Simulation summary

- clean Mo(110), Br atom (bonded to Hf, and to Mo of the surface; one of 2 alike) of intact adsorbed HfBr4, adsorbed at a surface density of 0.89 × 10¹⁴ per cm²: r2SCAN+rVV10 (remark: partly dissociated, with a bond stretched by over 18%) bond length Br-Hf 2.60 Å, bond length Br-Mo (to the surface) 2.76 Å, height above the adsorbate-free surface's top heavy atom 2.9 Å